Si2SO3 [C2], C2 order with 38% unlike pairs by PBEsol → E_form -2.29 eV per atom